Calculated properties

Crystal  System  Theory  Remark  Vertical emission energy for radiative hole capture at charge state -1 [eV]  Vertical optical transition energy for hole ionization at q = 0 [eV]
m-HfO$_{2}$  Cr substitutional on Hf (CrHf), net spin 2 μB at charge 0 and 3 μB at charge -1  DFT-r2SCAN  the host also self-traps holes; such energies were too low in their lab check  0.25  2.23